Computed values

[r2SCAN] orthorhombic Nd2ReC2 (Pnma): electrical resistivity due to phonon scattering at 300 K in the direction of highest conductivity, calculated with r²SCAN = 47.74 uOhm cm
[r2SCAN] monoclinic LaTaO4 (lanthanum tantalate) (P2_1/c), temperature: 300: lattice thermal conductivity along the most conductive direction at 300 K (BTE, r2SCAN) = 1.70 W/(m·K), average lattice thermal conductivity κL at 300 K without isotope scattering (Boltzmann transport equation, r2SCAN) = 1.50 W/(m·K), four-phonon contribution to the total scattering rate of heat-carrying phonons at 300 K (BTE, r2SCAN) = 10.3 %, κ-weighted median phonon MFP (r2SCAN, BTE, 300 K) = 8.8 nm, lattice contribution to the thermal conductivity along a at 300 K (Boltzmann transport, r2SCAN functional) = 1.35 W/(m·K), lattice thermal conductivity along the b axis at 300 K (BTE, r2SCAN) = 1.70 W/(m·K)
[r2SCAN] tetragonal Fe3Rh3Pt2 (P4/mmm) (remark: the magnetic order is undecided): max. atomic moment = 3.35 μ_B, spontaneous magnetization = 0.00 T, abs(P(EF)) = 0.00 %, E(lowest non-FM order) − E(FM) = -16.9 meV per magnetic atom
[HSE06+D3] orthorhombic TeSeO4 (Pbam): calculated band gap = 4.54 eV